r2SCAN+rVV10 run on Co2Ga2Ge (P-3m1, No. 164), (02-21) surface plane, no spin finished: workfunction = 4.7 eV
HSE06 run on Cu2MgGeTe4 (I-42m, No. 121) finished: calculated smallest valence-to-conduction band separation at the same k-point = 0.91 eV, calculated band gap with SOC = 0.65 eV
HSEsol run on Ag4Zn7In4SbTe16 (I-4, No. 82) finished: total magnetic moment per atom = 0.0 μB/atom
r2SCAN+U run on Gd3CuO6 (Cmc2_1, No. 36) finished: mass density = 7.60 g/cm^3, energy relative to competing phases = 88 meV/atom
r²SCAN run on TiCoSi (Pnma, No. 62) finished: E_f = -0.8 eV/atom
r²SCAN run on Y2MnSbO7 (Imma, No. 74) finished: E_f = -2.8 eV/atom
r2SCAN+rVV10 run on Mg2HgSe3 (I-4m2, No. 119) finished: mass density = 5.00 g/cm^3, energy relative to competing phases = 31 meV/atom, cohesive energy per atom = 3.11 eV/atom
r2SCAN+rVV10 run on Ca2Ga2Se5 (P-3m1, No. 164), (0001) surface plane finished: ionization potential = 5.4 eV